With DFT-HSE06, we obtain for hexagonal GaYO3 (No. 185) a computed maximum gap around the Fermi energy of 4.769 eV and a computed HOMO-LUMO gap of 4.769 eV.
Calculations on AlMo4Nb5(1 0 1) surface (No. 123) (9.5 Å film) with DFT-PBEsol yield a γ_surf of 3.1 J m-2.
Calculations on Pb at the Ir position in Al2CuIr (No. 67) (1 in 8) with DFT-PBEsol yield a DOS within ~0.4 eV of E_F of 0.280 states/eV per atom.
Calculations on a neutral W vacancy in W2TiMoTe8 (P-6m2) (36-atom cell, from the pure elements) with rVV10 yield an E_f of 2.4 eV.
Calculations on a thin film exposing the (110) face of Cu2Au8Mn (about 8 Å thick (on the ordered crystal's own axes), with Ag for the outermost Au) with WC yield a DOS within ~0.2 eV of E_F of 0.355 states/eV per atom and a maximum site-projected spin moment of 4.138 Bohr magnetons.
Calculations on Ba2Se3(1 1 0) surface (No. 109) (6.4 Å film) with DFT-HSE06 yield a computed lowest direct band-gap energy E_dir of 2.002 eV.
With r²SCAN+SOC, we obtain for GaIr2Ti (No. 123) a DOS within ~0.4 eV of E_F of 0.485 states/eV per atom.
Calculations on CoRb3H6 (No. 225) with r²SCAN+rVV10 yield a mean atomic volume of 15 Å³/atom.